DFT-PBEsol gives a neutral Na monovacancy (V_Na) in NaC2O2 [#14] (calculated in a cell of 40 atoms) (remark: doubtful) a net magnetic moment of the simulation cell (spin only) of 0.486 μ_B and a highest spin moment of any atom of 0.044 μ_B. MACE-MPA-0 (machine-learned potential) gives In2GaAsSb2 [#119] an atomic volume of 32 A^3/atom. SevenNet-l3i5 (machine-learned potential) predicts that the (11-20) surface of Al4N2PAs [#156] (3.5 Å slab) has a surface energy per unit area of 0.2 J/m². DFT-r2SCAN predicts that Y6Mg3ZnGa2 [#8] has a B0 of 55 GPa.